Simulation summary

| Formula | System | Functional | Remark | Result |
|---|---|---|---|---|
| the reaction Ti(N(CH3)2)2(Cp)* → Ti(N(CH3)2)(Cp)* + N(CH3)2* on Al-terminated γ-TiAl(110) | - | rev-vdW-DF2 | this method puts whole depositions too far uphill | reaction energy with each species adsorbed separately -0.30 eV |
| reaction Ta((CH3)3CN)(N(CH3)2)(NH3)* → Ta((CH3)3CN)(HN(CH3)2)(NH2)* on N-terminated ε-TaN(10-11) | - | rev-vdW-DF2 | this method puts whole depositions too far uphill | reaction energy with each species adsorbed separately -0.15 eV |
| the reaction Cu(CH3)* + H* → Cu* + CH4* on Cu(111) | - | r²SCAN+rVV10//rev-vdW-DF2 | this method puts whole depositions too far uphill | reaction energy with each species adsorbed separately -0.39 eV |
| the reaction Al(CH3)3* + MoO2Br2* → Al(CH3)3Br* + MoO2Br* on Mo(110) | - | RPBE//rev-vdW-DF2 | this method puts whole depositions too far uphill; an adsorbate has partly split; a pose with a barely broken bond is lower | reaction energy with each species adsorbed separately 0.44 eV |
| loss of one I atom from adsorbed TiI3 to the surface, forming TiI2* and I*, on Si-terminated TiSi2 (C54) (111) | - | optB88-vdW//rev-vdW-DF2 | this method puts whole depositions too far uphill | reaction energy with each species adsorbed separately 0.04 eV |
| clean ruthenium (0001) surface | reaction PhCOOH → C7H5O2* + H* (by O-H scission; PhCOOH = benzoic acid), 1.01 nm² periodic slab model | rev-vdW-DF2//r²SCAN+rVV10 | not checked against measurements | reaction energy with the products still adsorbed, referenced to the separated reactants -3.54 eV |
| surface decomposition of SiCl2F* to SiCl2* + F* on the Si termination of CoSi2(111) | - | optB88-vdW//rev-vdW-DF2 | not checked against measurements | reaction energy with each species adsorbed separately 0.36 eV |
| the reaction Al(CH3)Cl* → Al(CH3)* + Cl* on Al/Ni-terminated NiAl(110) | - | r²SCAN+rVV10//rev-vdW-DF2 | this method puts whole depositions too far uphill | reaction energy with each species adsorbed separately 0.31 eV |
| hydrogenated amorphous silicon carbon nitride (SiCN:H) with 39 at.% H (model composition Si36N22C28H54) | reaction Si-N + H2 → Si-H + H-N of one molecule with one Si-N bond, averaged over 3 representative bonds | PBE0-D3(BJ) on r²SCAN+rVV10 geometries | the same calculation in r2SCAN+rVV10 missed its lab check on reaction energies; the glass is a bond-switching model | energy change on reaction, starting from the free gas and the gas-free glass (negative when favoured) 1.04 eV |
| decomposition of surface-bound CH3N to surface-bound CH3 and nitrogen adatom on W(110) | - | rev-vdW-DF2 | not checked against measurements | reaction energy with each species adsorbed separately -0.51 eV |
| non-crystalline SiO2 with 4.1 surface OH groups per square nanometer | reaction Ru(tmm)(CO)3 → Ru(tmm)(CO)2* + CO (Ru(tmm)(CO)3 = tricarbonyl(trimethylenemethane)ruthenium) at a full inhibitor layer of benzotriazole (bound by benzotriazole + OH* → C6H4N3* + H2O; 2.1 per nm²), less one molecule per cell,, 1.45 nm² periodic slab model | HSE06-D3(BJ)//r²SCAN+rVV10 | not checked against measurements; one patch of a glass that a learned potential made; the reference layer relaxed to a lower form; the slab has a lower form | reaction energy with the products still adsorbed, referenced to the separated reactants 0.79 eV; net reaction energy with reactants and products at infinite separation 1.08 eV |
| reaction AlH(iPr-amd)* → Al(iPr-amd)* + H* on Al-terminated θ-CuAl2(001) | iPr-amd: N,N'-diisopropylacetamidinate | optB88-vdW//rev-vdW-DF2 | this method puts whole depositions too far uphill | reaction energy with each species adsorbed separately 0.45 eV |
| SiH4(a) + Cl(a) → SiH3(a) + HCl(a) on CsCl-type RuSi(110) (Ru/Si-terminated) | - | rev-vdW-DF2 | not checked against measurements | reaction energy with each species adsorbed separately 0.74 eV |
| surface dissociation step Al(C2H5)Cl* + * → Al(C2H5)* + Cl* on Al/Ir-terminated IrAl(110) | - | RPBE//rev-vdW-DF2 | this method puts whole depositions too far uphill | reaction energy with each species adsorbed separately 0.12 eV |
| the reaction OSiO* → SiO* + O* on Al-terminated Al3Ta(110) | - | rev-vdW-DF2 | not checked against measurements | reaction energy with each species adsorbed separately 0.62 eV |
| elementary step Si2H6_ad → 2 SiH3_ad on Rh(111) with a Cl precoverage of 6.0 × 10¹⁴ atoms/cm² | periodic surface cell of 1.01 square nanometres | optB88-vdW//rev-vdW-DF2 | not checked against measurements; it may split as it lands; a bond is so stretched that an adsorbate may be little more than its pieces; an adsorbed state may be short-lived | reaction energy with each species adsorbed separately -2.84 eV |